compound  symmetry  case  functional  remark  result
C$_2$CrMo  No. 194  Co$_{Cr}$ defect, 25% Co  PBEsol  -  electronic density of states near the Fermi level (within about 0.4 eV) 0.570 states/eV per atom
NaCl-type OPr  -  La$_{Pr}$ defect, 1 in 16  PBEsol  -  lattice parameter a 4.924 Å; mean dopant-site bond length (CN = 6) 2.510 Å; change in cell volume per atom 0.778 %
(11$\bar{2}$0) Pb$_2$STe surface  No. 160  8.5 Å film  LDA  -  E$_{surf}$ 0.39 J m-2
Ag$_2$Au$_3$In  No. 187  -  PBEsol  -  bulk modulus B$_0$ 122 GPa
Au$_3$Mn$_2$Pd  No. 65  v$_{Au}^{×}$ defect (next to 4 Au, 6 Mn and 2 Pd), 36-atom cell  r²SCAN+rVV10  -  electronic density of states near the Fermi level (within about 0.4 eV) 0.378 states/eV per atom; net spin magnetisation per cell 0.000 μB; highest spin moment of any atom 4.395 μB
Zn3HgSe2Te2  Amm2  -  B1WC  -  volume 26.5 Å³ per atom
(110) Ir$_2$Si surface  No. 225  11.9 Å film  r²SCAN+SOC  -  work function 5.05 eV
Ge$_6$Sn  No. 44  As$_{Ge}$ defect (site 2 of 7), 1 in 24  TM  doubtful: it includes the strain energy of another functional's geometry  substitution energy E$_{sub}$ 0.60 eV
PuCoC2  Amm2  (010) surface, 4.5 Å film  PBEsol  -  nearest-neighbor distance averaged over all atoms 1.755 Å; film thickness (nucleus to nucleus) 3.264 Å; shortest nearest-neighbor distance 1.378 Å
O$_5$VY$_2$  No. 15  In$_{V}$ defect, 1 in 4  PBEsol  -  substitution energy E$_{sub}$ 2.36 eV
Ga8TeSe3S4  Cm  As substituting for Se (site 3 of 3), 16.7% As  r²SCAN+D3(BJ)  -  lattice parameter a 32.06 Å; b lattice parameter 3.735 Å; unit-cell parameter c 6.451 Å; mean dopant-site bond length (CN = 3) 2.380 Å; change in cell volume per atom -1.151 %
BGaPSb  No. 8  Ge$_{P}$ defect (next to 1 B), 1 in 6  r2SCAN  -  electronic density of states near the Fermi level (within about 0.4 eV) 0.113 states/eV per atom